Computed values

a-InGaZnO (In:Ga:Zn = 2:2:1), O atom (bonded to 1 In, 1 Ga and 1 Zn; 1.94 Å from the defect) at interstitial H (charge -1; as a hydroxyl; nearest metals Ga at 2.4 Å, Zn at 2.4 Å, Ga at 2.6 Å, In at 2.8 Å and Zn at 2.9 Å) | r2SCAN meta-GGA (remark: such values missed their lab check; a learned potential made the glass; it may ionize in a larger cell; metals trap two of the electrons, and in HSE06 such forms are almost never as stable as charge +1) | electric quadrupole coupling constant C_Q of the O-17 nucleus: 4.26 MHz | asymmetry ηQ of the quadrupole coupling tensor: 0.50
the gas-phase ion-pair formation e⁻ + MoO2ClI → MoO2Cl⁺ + I⁻ + e⁻ | PBE0-D3(BJ)//ωB97X-D3(BJ) (remark: not checked against measurements) | thermodynamic threshold (T = 0 K): 9.28 eV
otherwise clean Si0.5Ge0.5(001)(2×1) of an unrelaxed epilayer lattice-locked to silicon, −2.0% biaxial strain, reaction Cl* + H* → HCl(g) (recombinative desorption) at the two atoms of one dimer (Ge-Cl and Ge-H), 2.36 nm² simulation cell | r2SCAN+rVV10 (remark: one random arrangement of the alloy; the reference surface relaxed to a lower form) | ZPE correction to Ea: -0.08 eV | difference in zero-point energy between the separated products and the reactant state (products minus reactant): -0.06 eV
gaseous TeI⁻, anion of: tellurium monoiodide | ωB97M-V//ωB97X-D3(BJ) | lowest-energy spin multiplicity: 1
3R-MoS2 (R3m), interstitial Na, in the growth that favours it most, with chemical potentials relative to the elements of -1.31 eV for Na | r2SCAN+rVV10 with HSE06 band edges + a hydrogenic model with r2SCAN's band mass (remark: a lower state may be missing; not checked against measurements) | E_f(q = 0, EF = E_VBM): 1.45 eV
gas-phase dissociation AlMe(NH3) → AlMe + NH3 | PBE0-D3(BJ)//ωB97X-D3(BJ) (remark: not checked against measurements) | bond strength (BDE, 0 K): 0.46 eV
nitrided SiO2 layer on (001)-oriented Si, O atom (bonded to 2 Si at 1.60 to 1.68 Å with an angle of 154°; 2.5 Å from the defect's centre; 0.3 Å into the amorphous SiO2 from the interface) at a regular Si-Si bond with added F (charge -1; 1.2 Å into the Si from the interface) in a stack | HSE06 ΔSCF (remark: atoms' shifts narrowly missed their lab check; one small model of the interface; atoms move off their sites) | O 1s BE shift (reference: mean peak position inside the amorphous SiO2, defect absent): -1.58 eV
amorphous In-Ga-Zn oxide (In:Ga:Zn = 4:2:3), O atom (bonded to 2 In, 1 Ga and 1 Zn; 3.44 Å from the defect) at an O vacancy holding one H (charge +1; as H on metal; the missing O was bonded to 1 In, 1 Ga and 2 Zn; nearest metals Zn at 1.8 Å, Zn at 2.1 Å, In at 2.5 Å, Ga at 2.9 Å and Zn at 3.4 Å) | LAK on r2SCAN geometries (remark: such values missed their lab check; a learned potential made the glass) | electric quadrupole coupling constant C_Q of the O-17 nucleus: -2.79 MHz
clean Ru(0001) surface, surface Ru atom (bonded to 9 Ru, and to O of the adsorbate; 0.1 Å above the adsorbate-free surface's top heavy atom; one of 2 alike) beside the adsorbed product of the step MoO2Cl2 → MoO2Cl* + Cl*, coverage = 0.99/nm2 | PBEsol ΔSCF on r2SCAN+rVV10 geometries (remark: its lab check passed, but had no case like this; the product may have lower forms) | binding energy of the Ru 3d5/2 photoemission line (zero at the Fermi level, calibrated using one measured line): 279.92 eV | Ru 3d5/2 BE shift from the substrate signal: -0.07 eV
(10-10) surface of AlN with one NH2 group bonded to each outermost aluminum and one hydrogen atom to each outermost nitrogen, band of the wag of NH2 bonded to Al and Hf (mixed with the twist of NH2 bonded to Al and Hf; one mode per cell) at the reacting site after the step N-H* + Hf(NMe2)4 → N-Hf(NMe2)3* + HNMe2, slab model with a cell area of 0.9 nm² | rev-vdW-DF2 (remark: the product may have lower forms) | harmonic normal-mode frequency: 824 cm-1
dissociation of adsorbed CH3C(CH)NCCH3 into adsorbed CH3C(CH)N and CH3C on the Si-terminated CoSi2(111) surface | RPBE//rev-vdW-DF2 (remark: not checked against measurements) | reaction energy with each species adsorbed separately: 0.13 eV
substitutional Pt at the Al site 2.1 Å below the Al/Ru-terminated RuAl(110) surface | r2SCAN+rVV10 on rescaled rev-vdW-DF2 geometries (remark: the same calculation in rev-vdW-DF2 missed its lab check on pure metals; the slab may have a lower magnetic state) | Pt_Al defect formation energy with chemical potentials from solid Pt and solid Al: 1.85 eV | impurity segregation energy, E(this site) − E(same site type 4.2 Å deep): -0.06 eV